KHAs2O6 (space group P21/c, #14)
functional: r²SCAN
electron effective mass for density of states calculations: 0.55 m_e
CB effective density of states at 300 K: 1e+19 cm^-3
energy offset of the second conduction band from the first: 1.21 eV
m_h*: 44 m_e
hole density-of-states effective mass: 22 m_e
valence-band effective DOS at 300 K: 2.6e+21 cm^-3

TaMnSi (space group P-62m)
functional: r²SCAN
Fermi-level DOS projected onto Ta 5d orbitals (per eV per Ta atom): 0.55
Fermi-level DOS projected onto Mn 3d orbitals (per eV per Mn atom): 0.74
Fermi-level DOS projected onto Si 3p orbitals (per eV per Si atom): 0.12

SrTe2F10 (space group C2/c, #15)
functional: r2SCAN+rVV10
electron effective mass along [010]: 1.1 m_e
effective mass of electrons at an angle of 9° to the normal of the ab plane: 1.1 m_e
effective mass of electrons at an angle of 9° to the crystallographic a axis: 1.7 m_e

Sc12Ni6Ag (space group Im-3)
functional: r²SCAN
V_zz at the Sc nucleus: -1.58 ×10²¹ V/m²
η of the EFG at Sc: 0.38
Sc quadrupolar coupling constant C_Q (absolute value): 8.42 MHz
highest Sc NQR frequency: 1.78 MHz
V_zz at the Ni nucleus: -7.23 ×10²¹ V/m²
η of the EFG at Ni: 0.86

Ni2CeBa3O8 (space group P-3m1, #164)
functional: r2SCAN+U
m_e*: 4.60 m_e

HfMnMgSe4 (space group Imma, #74)
functional: r²SCAN
formation energy from the elements: -1.30 eV per atom

Y2La9Ca (space group P4/mmm, #123)
functional: r²SCAN
closest La–Y contact distance: 3.74 Å
La–La nearest-neighbor distance: 3.75 Å
closest Ca–La contact distance: 3.77 Å

Bi2Zr3Te (space group Cmcm, #63)
functional: r²SCAN
elastic modulus c11: 146 GPa
elastic modulus c12: 50.0 GPa
elastic modulus c13: 65.0 GPa
elastic modulus c22: 179 GPa
elastic modulus c23: 39.5 GPa
elastic modulus c33: 200 GPa

SnCu4Hf (space group F-43m, #216)
functional: r²SCAN
imaginary part of the interband dielectric function at 3 eV: 11
imaginary part of the interband dielectric function at 5 eV: 11

Ga2Ni3Zr (space group P63/mmc, #194)
functional: r²SCAN
calculated band gap: 0.00 eV

Mn5Ge3 (space group P63/mcm, #193)
functional: r²SCAN
volume scaling exponent of the magnetic moment: 0.86
bulk modulus of elasticity: 105 GPa

Sn2SrTe3 (space group P-3m1, #164)
functional: r2SCAN+rVV10
ab-plane effective electron mass: 0.19 m_e
electron effective mass along [001]: 0.93 m_e

double perovskite OsCrSr2O6 (space group R-3, #148)
functional: r2SCAN+U
E_hull: 0.0 meV/atom
theoretical density: 7.16 g/cc
heat of formation with spin-orbit effects included: -2.477 eV per atom

F-type Sm2Si2O7
functional: r²SCAN
formation energy from the elements: -3.47 eV per atom

PaPb2K3S6 (space group C2/m, #12)
functional: r2SCAN+rVV10
average partial charge on potassium by Bader partitioning: 0.81 e
average partial charge on lead by Bader partitioning: 1.07 e
average partial charge on protactinium by Bader partitioning: 2.34 e
average partial charge on sulfur by Bader partitioning: -1.15 e

Y3Se2 (space group P-3m1, #164)
functional: HSE06
calculated band gap: 0.00 eV